Relaxed structures from a DFT study of Ti(NH3)Cp adsorbed on N/Ti-terminated TiN(100)

They can include metastable forms and reference structures, such as a clean host or a free molecule. Learned potentials proposed many of the starting structures, and made any amorphous part.

A slab (C5H8N49Ti49), relaxed in rev-vdW-DF2 with the first 48 atoms held:
111
Lattice="10.7848 0 0 -4.148 9.9552 0 0 0 25" pbc="T T F"
N 0.01 0 6
Ti 2.084 0.415 6
N 4.158 0.83 6
Ti 6.232 1.244 6
N 8.306 1.659 6
Ti -0.405 2.074 6
N 1.669 2.489 6
Ti 3.743 2.904 6
N 5.817 3.318 6
Ti 7.891 3.733 6
N -0.82 4.148 6
Ti 1.254 4.563 6
N 3.328 4.978 6
Ti 5.402 5.392 6
N 7.476 5.807 6
Ti -1.234 6.222 6
N 0.84 6.637 6
Ti 2.914 7.052 6
N 4.988 7.466 6
Ti 7.062 7.881 6
N -1.649 8.296 6
Ti 0.425 8.711 6
N 2.499 9.126 6
Ti 4.573 9.54 6
Ti 0.01 0 8.115
N 2.084 0.415 8.115
Ti 4.158 0.83 8.115
N 6.232 1.244 8.115
Ti 8.306 1.659 8.115
N -0.405 2.074 8.115
Ti 1.669 2.489 8.115
N 3.743 2.904 8.115
Ti 5.817 3.318 8.115
N 7.891 3.733 8.115
Ti -0.82 4.148 8.115
N 1.254 4.563 8.115
Ti 3.328 4.978 8.115
N 5.402 5.392 8.115
Ti 7.476 5.807 8.115
N -1.234 6.222 8.115
Ti 0.84 6.637 8.115
N 2.914 7.052 8.115
Ti 4.988 7.466 8.115
N 7.062 7.881 8.115
Ti -1.649 8.296 8.115
N 0.425 8.711 8.115
Ti 2.499 9.126 8.115
N 4.573 9.54 8.115
N 0.011 0 10.239
Ti 2.095 0.432 10.228
Ti 6.213 1.255 10.232
N 8.305 1.659 10.242
Ti -0.397 2.078 10.216
Ti 7.886 3.731 10.217
N -0.819 4.148 10.242
Ti 1.266 4.546 10.229
N 3.328 4.972 10.226
Ti 5.399 5.378 10.227
N 7.477 5.808 10.24
Ti -1.234 6.217 10.21
N 0.839 6.637 10.238
Ti 2.914 7.045 10.224
N 4.989 7.466 10.236
Ti 7.061 7.88 10.209
N -1.65 8.297 10.237
Ti 0.425 8.726 10.222
N 2.499 9.128 10.242
Ti 4.569 9.542 10.21
N 4.159 0.834 10.25
N 1.671 2.489 10.253
Ti 3.744 2.899 10.322
N 5.817 3.317 10.254
Ti 8.318 1.647 12.233
Ti -0.827 4.159 12.236
Ti 3.322 5.018 12.244
Ti 7.481 5.822 12.234
Ti 0.818 6.639 12.221
Ti 5.006 7.478 12.222
Ti -1.666 8.29 12.223
Ti 2.515 9.13 12.229
Ti -4.143 9.941 12.229
Ti 4.164 0.784 12.306
Ti 1.589 2.468 12.301
Ti 5.9 3.335 12.302
N 2.068 0.395 12.378
N 6.254 1.233 12.379
N -0.415 2.071 12.398
N 3.741 2.917 12.367
N 7.902 3.738 12.397
N 1.237 4.578 12.387
N 5.415 5.413 12.385
N -1.236 6.226 12.384
N 2.913 7.061 12.408
N 7.061 7.882 12.386
N 0.425 8.698 12.372
N 4.576 9.539 12.384
Ti 3.726 3.016 14.308
H 3.104 5.996 14.305
H 0.184 9.919 14.422
N 3.27 5.144 14.886
C 4.153 0.889 14.985
H 1.937 0.787 15.39
H 6.245 1.642 15.36
H 2.421 5.028 15.457
H 4.052 5.381 15.511
C 2.896 1.258 15.583
C 5.182 1.711 15.568
C 3.165 2.275 16.533
C 4.557 2.551 16.524
H 2.417 2.783 17.141
H 5.062 3.308 17.123
